| crystal | space group | functional | electron effective mass m* [m0] |
|---|---|---|---|
| tetragonal silver aluminum chloride AgAlCl<sub>4</sub> | No. 82 | r2SCAN+rVV10 | 0.46 |
| Ba3CdNb2O9 | P-3m1 | r²SCAN | 1.50 |
| trigonal KCa<sub>7</sub>Si<sub>3</sub>O<sub>12</sub>F<sub>3</sub> | No. 159 | r²SCAN | 0.61 |
| orthorhombic Sr<sub>2</sub>SiS<sub>4</sub> | No. 62 | r2SCAN+rVV10 | 1.10 |
| HfZrRh2Sb2 | R3m | r²SCAN | 1.40 |
| β-CsBiS2 | P21/c | r2SCAN+rVV10 | 0.56 |
| triclinic C<sub>15</sub>H<sub>10</sub>BF<sub>2</sub>NO | No. 2 | r2SCAN+rVV10 | 4.80 |
| hexagonal potassium silver selenide KAgSe | No. 194 | r2SCAN+rVV10 | 0.11 |
| tetragonal cesium barium plutonium oxide Cs<sub>2</sub>BaPu<sub>2</sub>O<sub>7</sub> | No. 139 | r²SCAN | 25.00 |
| triclinic sodium iridium oxide Na<sub>4</sub>IrO<sub>5</sub> | No. 2 | r²SCAN | 21.00 |
| orthorhombic MgGeN<sub>2</sub> | No. 33 | r²SCAN | 0.27 |
| orthorhombic iron sulfide FeS | No. 67 | r2SCAN+rVV10 | 1.50 |